4H-silicon carbide [P6₃mc], input structure in space group P63mc by Tersoff (force field) → energy difference ΔE with respect to the P3m1 phase 0.00 meV atom⁻¹